Fe4Se3S, two-dimensional crystal; PET-OMat-S (machine-learned potential) (remark: doubtful: the cell and its end members may not have kept one structure); mixing energy relative to isostructural FeS and FeSe sheets -2.145 meV/atom